First-principles data

At the r2SCAN meta-GGA level, TiP2S6 (Fdd2) (at 600 K) shows a median heat-carrier speed in the most thermally conductive direction of 2.3 km/s and a median lifetime of heat-carrying phonons along the direction of highest thermal conductivity of 7.3 ps.
According to r²SCAN+rVV10, monoclinic Cr1 Sb1 Se4 (C2/m, No. 12) (at a temperature of 600 K) has a median heat-carrier speed in the most thermally conductive direction of 2.1 km/s and a median lifetime of heat-carrying phonons along the direction of highest thermal conductivity of 10 ps.
At the r2SCAN meta-GGA level, orthorhombic Ir1 Mg1 O4 (Pnc2, No. 30) (at a temperature of 300 K) shows a median phonon group velocity (heat-carrying modes, minimum-κ direction) of 2.4 km/s and a median heat-carrier lifetime in the least thermally conductive direction of 31 ps.
According to r²SCAN+U+rVV10, orthorhombic CrOCl (chromium(III) oxychloride) (Pmmn, No. 59) (at a temperature of 300 K) has a median heat-carrier speed in the most thermally conductive direction of 3.6 km/s and a median lifetime of heat-carrying phonons along the direction of highest thermal conductivity of 15 ps.
At the r2SCAN meta-GGA level, orthorhombic Al1 Bi1 S5 Sr2 (Cmc21, No. 36) (at a temperature of 300 K) shows a median heat-carrier speed in the most thermally conductive direction of 1.5 km/s and a median lifetime of heat-carrying phonons along the direction of highest thermal conductivity of 5.1 ps.
According to r²SCAN+U, orthorhombic Cr1 O4 W1 (Cmmm, No. 65) (at a temperature of 300 K) has a median heat-carrier speed in the most thermally conductive direction of 3.5 km/s and a median lifetime of heat-carrying phonons along the direction of highest thermal conductivity of 14 ps.
According to r²SCAN+rVV10, rhombohedral InS (indium monosulfide) (R3m, No. 160) (at a temperature of 300 K) has a median heat-carrier speed in the most thermally conductive direction of 1.5 km/s and a median lifetime of heat-carrying phonons along the direction of highest thermal conductivity of 38 ps.
According to r²SCAN+rVV10, rhombohedral ordered CdTe0.2S0.8 (R3m, No. 160) (at a temperature of 300 K) has a median phonon group velocity (heat-carrying modes, minimum-κ direction) of 1.1 km/s and a median heat-carrier lifetime in the least thermally conductive direction of 46 ps.